First-principles data

We ran DFT (PBEsol) on the Cd3Se2S(010) surface (space group Cmc21, #36) (11.0 Å thick film) and found that its calculated smallest direct gap is 1.232 eV.
When a nanosheet of CuSbPCl (space group P3m1, #156) (layer count 2) is calculated with PBE+D3(BJ), the mean distance to the nearest neighbour is 2.508 Å, the height between the outermost atoms is 11.22 Å and the mean spacing of the layers is 7.137 Å.
We ran DFT (PBE) on FeCoPtNi (space group R3m, #160) and found that its density of states within about 0.4 eV of the Fermi level is 1.108 states/eV per atom, its spin polarisation near the Fermi level is -66.23 % and its largest spin moment on one atom is 2.764 μB.
We ran DFT (PBE) on a neutral O vacancy in tetragonal PdO (space group P42/mmc) (32-atom cell) and found that its mean outward shift of the defect site's first shell of neighbours is -0.172 Å and its largest shift of a host atom is 0.178 Å.
We ran DFT (r2SCAN) on Fe2Ni (space group I4/mmm, #139) and found that its density of states within about 0.4 eV of the Fermi level is 0.667 states/eV per atom, its spin polarisation near the Fermi level is -59.66 % and its largest spin moment on one atom is 2.911 μB.
We ran DFT (PBEsol) on the (11-20) surface of RuPdSi4 (space group R-3m) (6.1 Å film) and found that its work function is 4.8 eV.
When AlB2-type NbB2 (space group P6/mmm) is calculated with SevenNet-l3i5 (machine-learned potential), the volume is 9 Å³/atom.
When a nanosheet of SiGe5P6 is calculated with DFT (PBE), the electron affinity is 4.2 eV.
When zinc substituting for copper in RuCuAl4 (space group I422, #97) (1-in-4 replacement) is calculated with DFT (PBEsol), the lattice constant a is 5.980 Å, the lattice constant c is 5.072 Å, the mean distance from the doped site to its 10 nearest neighbours is 2.601 Å and the change in volume per atom is 0.360 %.
When WMoSi4 (space group Cmmm, #65) is calculated with DFT (PBEsol), the formation energy is -0.5 eV/atom.
When lead substituting for indium (site 2 of 2) in In2GaAl2P5 (space group Cm, #8) (1-in-6 replacement) is calculated with DFT (PBE) (remark: doubtful: the moment doesn't fit the electron count, so bands are partly filled on this k-mesh), the net spin moment of the cell is 0.775 μB and the largest spin moment on one atom is 0.084 μB.
We ran DFT (PBEsol) on the (100) surface of LiGaS2 (space group Pmn21) (5.7 Å film) and found that its ionization potential is 6.1 eV.
We ran PET-OMat-S (machine-learned potential) on a neutral W-on-Te antisite (site 5 of 6) in a sheet of WMo3Se2Te6 (24-atom cell, from the pure elements) (remark: doubtful: it includes the strain energy of another functional's geometry) and found that its formation energy is 4.0 eV.
We ran DFT (PBE) on hafnium substituting for tantalum (next to 2 As and 4 P) in Ta2AsP (space group Imm2, #44) (1-in-18 replacement) and found that its density of states within about 0.4 eV of the Fermi level is 0.225 states/eV per atom.
When a neutral oxygen vacancy in calcite-type MgCO3 (40 atoms per supercell) is calculated with LAK, the calculated widest gap near the Fermi level is 3.961 eV and the calculated gap between filled and empty levels is 3.961 eV.
We ran DFT (PBE) on the Cu3Au-type ScPt3(111) surface (9.2 Å thick film) and found that its mean distance to the nearest neighbour is 2.784 Å, its distance between the film's outermost nuclei is 6.949 Å and its shortest distance between two atoms is 2.747 Å.
We ran PBE+D3(BJ) on phosphorus substituting for selenium in ZrSnS2Se2 (space group P2/m, #10) (25% P substitution) and found that its lattice constant a is 5.644 Å, its lattice constant b is 3.703 Å, its lattice constant c is 6.651 Å, its mean distance from the doped site to its 3 nearest neighbours is 2.607 Å and its change in volume per atom is -3.392 %.
We ran MACE-MPA-0 (machine-learned potential) on Sc3CuS3Te2 (space group P-62m, #189) and found that its volume is 33 Å³/atom.
When the (100) surface of Pt2GeSi (space group Pmma) (9.9 Å film) is calculated with LDA (VWN) (remark: doubtful: it includes the strain energy of another functional's geometry), the surface energy is 0.9 J/m2.
We ran DFT (PBEsol) on InGaAl2O6 (space group Cm, #8) and found that its lattice constant a is 12.44 Å, its lattice constant b is 3.086 Å, its lattice constant c is 5.843 Å, its density is 5.072 g/cm³, its mean distance to the nearest neighbour is 1.828 Å and its mean distance from In to its 6 nearest neighbours is 2.149 Å.
We ran DFT (PBE) on KCo2In9 (space group P6/mmm, #191) and found that its density of states within about 0.4 eV of the Fermi level is 0.379 states/eV per atom.
We ran DFT (PBE) on Al3P2As (space group Pmn21, #31) and found that its calculated band gap is 1.3 eV.
We ran DFT-LDA on the Ga5PAs4(11-20) surface (space group R3m, #160) (7.9 Å thick film) and found that its ionization potential is 5.1 eV.
When a nanosheet of tetragonal LaOBiS2 (thickness 1 layer) is calculated with PBE+D3(BJ), the mean distance to the nearest neighbour is 2.511 Å, the height between the outermost atoms is 10.93 Å and the lattice constant a is 4.011 Å.
We ran DFT (PBEsol) on a neutral carbon vacancy (next to 3 Hf and 3 Ta) in Hf2TaC3 (space group P-3m1, #164) (24 atoms per supercell) and found that its density of states within about 0.4 eV of the Fermi level is 0.243 states/eV per atom.
We ran rSCAN on Ge substituting for As in zinc-blende InAs (space group F-43m) (1 in 16) (remark: doubtful) and found that its net spin moment of the cell is 0.422 μB and its largest spin moment on one atom is 0.044 μB.
When chlorine substituting for sulfur (next to 4 Mo) in Mo6SbS8 (space group R-3, #148) (6.25% Cl substitution) is calculated with DFT (PBEsol) (remark: doubtful), the density of states within about 0.4 eV of the Fermi level is 0.300 states/eV per atom.
When the CoFe(010) surface (space group Imma, #74) (5.9 Å thick film) is calculated with PET-OMat-S (machine-learned potential), the surface energy is 2.4 J/m2.
When the Cu2Sb-type MnAlGe(100) surface (7.7 Å thick film) is calculated with DFT-LDA (remark: doubtful: it includes the strain energy of another functional's geometry), the surface energy is 1.7 J/m2.
When Ag (space group Fm-3m, #225) is calculated with DFT (r2SCAN), the density of states within about 0.4 eV of the Fermi level is 0.273 states/eV per atom, the Drude plasma energy (mean over directions) is 9.319 eV and the resistivity times mean free path, ρλ (mean over directions) is 8.521 10⁻¹⁶ Ω m². Measurements on it find a plasma energy of 9 eV.
We ran PBE0@PBE on a nanosheet of SnGe3I8 (space group R-3m, #166) (layer count 2) and found that its calculated band gap is 3.2 eV.
We ran LDA+SOC on a (110) surface slab of W (roughly 9 Å in thickness, outermost W sites occupied by Ta) and found that its density of states within about 0.2 eV of the Fermi level is 0.611 states/eV per atom.